First-principles data

Crystal	Space group	System	Functional	Remark	Result
Bi3SbTe6	R-3m	point defect Al_i, alloy with ordered site occupancies	DD-RSH-CAM	this charge state isn't settled	distance from the Al atom to its nearest neighbour, Te (charge +3) 2.57 Å; distance from the Al atom to its nearest neighbour, Te (charge +1) 2.66 Å
2H-MoTe2	-	point defect Al_Mo	DD-RSH-CAM	this charge state isn't settled	distance from the Al atom to its nearest neighbour, Te (charge -2) 2.73 Å; displacement of the Al atom from the lattice site (charge -2) 0.09 Å